[BEEF-vdW] ScSbSe₂S [#6]: CBM effective mass = 0.77 m_0
[GGA-PBEsol] Pb₆S₂Te₃Se [#5] (remark: doubtful: the gap is so narrow that the bands may be inverted): CBM effective mass = 0.12 m_0
[GGA-PBEsol] Al₈C₂S₃O₅ [#1]: CBM effective mass = 0.36 m_0
[r²SCAN] GaPbIO₆ [#149]: CBM effective mass = 0.51 m_0
[LDA] Hf₂TeS₃Cl₄ [#8] (remark: doubtful): CBM effective mass = 0.94 m_0
[rVV10] HgTeCl [#2], sheet, layer count 2: CBM effective mass = 0.19 m_0
[r2SCAN+D3(BJ)] GeSbTe [#52], sheet, layer count 2: CBM effective mass = 0.51 m_0
[LDA] MgCd₂ZnTe₂S₂ [#35]: CBM effective mass = 0.12 m_0
[r²SCAN] Sr₂AsBr [#141]: CBM effective mass = 0.39 m_0
[GAM] InGaSe₃ [#11], sheet, layer count 4: CBM effective mass = 0.28 m_0
[GGA-PBEsol] Cs3Au2Br [P4/mmm] (remark: doubtful): CBM effective mass = 0.36 m_0
[HSE06] Hg₃Mg₆Se₄S₂Te₃ [#8]: CBM effective mass = 0.14 m_0
[r2SCAN+D3(BJ)] In₂AlTe₃ [#12]: CBM effective mass = 0.26 m_0
[rMS-RPBEl] CaAgAsO4 [I-4]: CBM effective mass = 0.52 m_0
[BEEF-vdW] MgHgZnTe₃ [#8]: CBM effective mass = 0.08 m_0
[vdW-DF2] ZnAlGaSeTe₃ [#1]: CBM effective mass = 0.12 m_0
[TASK] Ga₂Si₂O₇ [#12]: CBM effective mass = 0.45 m_0
[PBEsol+D3] Se3S5 [P1]: CBM effective mass = 0.59 m_0
[r²SCAN] YZnPO [C2/m] (remark: doubtful): CBM effective mass = 0.76 m_0
[vdW-DF2] CuAl₂AsSe₂ [#119]: CBM effective mass = 0.13 m_0
[HSE06] Na3Sr3As2Sb [P-62m]: CBM effective mass = 0.15 m_0
[r2SCAN+rVV10] Ge₂SeTe [#26]: CBM effective mass = 0.24 m_0
[GGA-PBEsol] Mg₂Zn₄In₃GaO₁₂ [#6]: CBM effective mass = 0.17 m_0
[LDA] InGeTe₃ [#162], sheet, 1-layer-thick film: CBM effective mass = 0.10 m_0
[GAM] NaAg₃ZrSe₂S₂ [#35]: CBM effective mass = 0.34 m_0
[GGA-PBEsol] Mg₂CdHgTe₃Se [#1]: CBM effective mass = 0.11 m_0
[r²SCAN] Y₂SSeH₂ [#164]: CBM effective mass = 0.32 m_0
[MGGAC] HfS₂ [#166], sheet, layer count 3: CBM effective mass = 0.48 m_0
[OFR2] Sc₂C₃N₆ [#12]: CBM effective mass = 0.81 m_0
[r2SCAN+D3(BJ)] Ga₂SeS [#6], sheet, layer count 2 (remark: doubtful): CBM effective mass = 0.39 m_0
[HISS] MoSSe [R3m], sheet, 4 layers (remark: doubtful): CBM effective mass = 0.41 m_0
[HLE17] RhPCl2 [P3m1]: CBM effective mass = 0.80 m_0